Simulation summary

## clean AlN(10-10), surface N atom (bonded to 3 Al, and to Si of the adsorbate; 0.1 Å above the adsorbate-free surface's top heavy atom) beside reacted SiH(NMe2)3 (split into C4H13N2Si (on Al and N) and C2H6N (on Al)), coverage 1.08 × 10¹⁴ cm⁻²
r2SCAN+rVV10 results
remark: other products may be lower
min. N-Al bond distance: 1.92 Å
length of the longest nitrogen–aluminum bond: 1.95 Å
surface–adsorbate N–Si bond length: 1.75 Å